First-principles data

DFT-PBEsol predicts that L1₂ Al$_3$Sc Σ11 (113)[1$\bar{1}$0] symmetric tilt grain boundary with Co replacing Sc (number of solute atoms per unit GB area = 0.9 nm⁻²) (remark: not checked against measurements) has a lowest segregation energy relative to the same kind of site in bulk Al$_3$Sc (negative if bound) of -0.96 eV.
DFT-r2SCAN gives B on Si's site with added H near the interface of nitrided SiO2 on the polar faces of 4H-SiC (3.7 Å into 4H-SiC from interface 1, Si face (0001) of 4H-SiC against nitrided SiO$_2$) (remark: one site in one model; not checked against measurements) an E$_b$(H) at constant q = 0 (vs. free H atom, E$_b$ > 0 means bound) of 3.80 eV, an E$_b$(H) at constant q = -1 (vs. free H atom, E$_b$ > 0 means bound) of 1.53 eV, a binding energy with respect to free atomic hydrogen (positive when bound) for E$_F$ at the valence band edge of 4H-SiC of 3.80 eV, a H removal energy referenced to the free atom at E$_F$ = (E$_c$ + E$_v$)/2 of 4H-SiC (positive if bound) of 3.20 eV and a binding energy with respect to free atomic hydrogen for a Fermi level at the 4H-SiC conduction-band edge (positive means favourable) of 1.90 eV.
LAK ΔSCF on r2SCAN geometries predicts that a Zn atom (neighbours O at 1.99, 1.99, 2.01, 2.02 and 2.32 Å; nearest metal Zn at 3.02 Å; 2.21 Å from the defect) at interstitial H (charge +1; as a hydroxyl; nearest metals Zn at 2.2 Å, Ga at 2.5 Å, Zn at 2.5 Å, Zn at 2.9 Å and Ga at 3.0 Å) in amorphous Ga-Zn-O with Ga:Zn = 1:2 (remark: not checked against measurements; a learned potential made the glass; without the cell's charged background, about 0.2 eV higher per unit of positive charge) has a XPS chemical shift ΔE$_b$ of the Zn 2p level relative to its mean in the defect-free film of 0.15 eV.
ωB97M-V/SMD//B3LYP-D4 predicts that the breaking of the Nb-O bond in a cluster model of Nb2O5, NbO(OH)2-ONbO(OH)2, on reaction with HCl in the aqueous phase (3 more waters included explicitly, 1 mol dm⁻³ etchant with its components already associated, metal first takes up the new ligand) (remark: this method missed its lab check; the change with temperature is unreliable; the metal has fewer neighbors than in many solids, so may react far more easily than its film; the metal may hold too few waters; ωB97M-V's barriers on metals are below measured ones; forms with a further bridge, which can be much lower, were left out) has a ΔG‡(80 °C, largest rise from reactants or any earlier minimum) of 38.6 kJ mol⁻¹ and a base-10 logarithm of the per-bond Eyring rate in s⁻¹ at 80 °C and a pre-associated etchant concentration of 1 mol L⁻¹ of 7.2.
r2SCAN+rVV10 predicts that the band of the C-H stretch of CH bonded to two C and Hf (5 modes per cell) at the reacting site before the step O-H* + (O)2Hf(C5H5)(NMe2)* → (O)3Hf(C5H5)* + HNMe2 (earlier: HfCp(NMe2)3 binds at O-H and loses NMe2 as HNMe2, then the grafted group loses NMe2 as HNMe2 to another O-H) on amorphous SiO$_2$ slab bearing 4.1 OH per square nanometer of surface (1.5 nm² surface cell) (remark: one small patch, and a learned potential made the glass) has an avg. bond length (stretching bonds) of 1.082 Å and a Cartesian force constant of the bonded pair projected onto the bond axis of 33.6 eV/Å².
r2SCAN+rVV10 gives layered hexagonal GaN alloyed with Ca and Nb (8.33% and 4.17% of the cation sublattice, respectively), flat layers imposed (fully relaxed, single Ga$_{42}$Ca$_4$Nb$_2$N$_{48}$ SQS) (remark: not checked against measurements) a relative energy with respect to the wurtzite phase of 373.2 meV per formula unit.
harmonic transition-state theory on RPBE//rev-vdW-DF2 predicts that the reaction Si3H8* → SiH3SiHSiH3* + H* on Ni-terminated δ-Ni2Si(100) (axes b < a < c) precovered with 2.9 CH2CHCH2 per nm² (1.05 nm² cell) (remark: the layer rearranges into a higher form than its reference, and a lower one may exist; an adsorbate has partly split; it may split as it lands) has a log10 of the forward rate coefficient in s⁻¹ at 200 °C of 10.6, a log10 of the forward rate coefficient in s⁻¹ at 300 °C of 11.1 and a log10 of the forward rate coefficient in s⁻¹ at 400 °C of 11.4.
r2SCAN+rVV10 predicts that one Ne atom in amorphous-phase Ta$_2$O$_5$ (guest stationary in the most stable position of one cell, its centre 3.07 Å from the nearest atom of the empty glass, nearest guest–host pair Ne–O at 3.07 Å) (remark: a learned potential made the glass) has a net atomic charge on Ne (Bader) of -0.01 e, a greatest distance moved by any atom of the glass of 0.01 Å and a strain energy of the glass network of 0.00 eV.
r2SCAN+rVV10 gives the ligand transfer F* + Si(CH3)3(NMe2) → NMe2* + SiF(CH3)3, which hands NMe2 to a top Al atom (originally bonded to 6 F) on 6-fold site of α-AlF$_3$(01$\bar{1}$2) (1.92 nm² supercell) (remark: this method missed its lab check on barriers; a higher saddle may lie on the way; the barrier may be largely the molecule's release from another site) a forward activation barrier starting from the adsorbed reactant of 1.07 eV, a transition-state energy relative to the separated reactants of -0.49 eV, an E$_{TS}$ − E$_{products}$(ads) of 0.93 eV and an overall barrier height with desorption, max(E$_j$ − E$_i$) for state j after state i of 1.77 eV.
PBEsol ΔSCF on r2SCAN+rVV10 geometries predicts that a Cl atom (bonded to Si of the surface) of reacted NbCl5 (split into Cl3Nb (on Ni and Si), Cl (on Si) and Cl (on Ni and Si)) on bare Pnma-NiSi(010) (shortest cell edge along b) (areal coverage of 0.89 per square nanometer) (remark: not checked against measurements; the thin slab distorts; the surface is metastable, as it has a lower form; other products may be lower) has a ΔE$_B$(Cl 2p3/2) + Φ(adsorbate-free surface), relative to the average over 5 Cl bonded to Nb in gaseous NbCl$_5$ of -2.72 eV.
DFT-HSE06 gives Pca21-phase HfO$_2$ doped with 6.25% Y and 3.12% Ce (cation-site basis) and containing 1.56% compensating O vacancies (O-site basis) (fully relaxed, single Hf$_{29}$Y$_2$CeO$_{63}$ SQS) (remark: not checked against measurements) a Hill bulk modulus, B$_H$ of 210 GPa and a Hill-averaged shear modulus of 106 GPa.
rev-vdW-DF2//r2SCAN+rVV10 gives PH$_3$ at the mono-Cl-terminated Ge(111) surface, one Cl per topmost Ge (associative (non-dissociative) adsorption at 0.80 nm⁻²) (remark: not checked against measurements) an E$_{slab}$+ads − E$_{slab}$ − E$_{ads}$,free of -0.14 eV.
r2SCAN ΔSCF on r2SCAN+rVV10 geometries gives an O atom (in C4H10AlO; bonded to C and Al; accepting an H bond from N) of the adsorbed product of the step N-H* + AlMe2(OiPr) → N-AlMe(OiPr)* + CH4 on TiN(111), with a full layer of NH in the places of the next N (coverage 1.08 per nm²) (remark: not checked against measurements; an idealized termination; the product may have lower forms; the hole is probably overscreened in this small cell) a core-level O 1s binding-energy shift (relative to O bonded to C and Al in gaseous AlMe2(OiPr), after adding the adsorbate-free surface's work function) of -2.84 eV and a final-state (screening) part of the O 1s shift (relative to O bonded to C and Al in gaseous AlMe2(OiPr), after adding the adsorbate-free surface's work function) of -1.58 eV.
DFT-r2SCAN predicts that the C-H pair (interstitial C and interstitial H) in Mo (Im-3m) (108-site supercell) has a C–H interatomic distance (most energetically favourable geometry identified) of 3.92 Å.
HSE06 on r2SCAN geometries predicts that a Zn atom (neighbours O at 1.92, 2.05 and 2.12 Å; H at 1.63 Å; nearest metal Zn at 2.95 Å; 1.63 Å from the defect) at an O vacancy holding one H (charge +1; as H on metal; the missing O was bonded to 4 Zn; nearest metals Zn at 1.8 Å, Zn at 1.9 Å, Zn at 2.6 Å, Zn at 2.7 Å and Zn at 3.1 Å) in amorphous Ga-Zn-O with Ga:Zn = 1:5 (remark: such values missed their lab check; a learned potential made the glass) has a C_Q (e²qQ/h) of ⁶⁷Zn of 23.1 MHz and a quadrupole asymmetry parameter η of 0.78.
r2SCAN-D4/SMD//B3LYP-D4 predicts that neutral Si–N bond hydrolysis in SiF$_3$–NHSi(CH$_3$)$_3$ (SiCN cluster model) in water (neat H₂O, associative path, 3 added explicit H₂O) (remark: this method missed its lab check; in ωB97M-V/SMD it lies below a neighboring minimum, so is no barrier from that side) has a Gibbs energy ΔG of transition state 2 (transfer of hydrogen) relative to the infinitely separated reactants at 25 °C of 14.0 kJ mol⁻¹ and a G(TS3, H transfer) − G(isolated reactants) at 25 °C of 7.2 kJ mol⁻¹.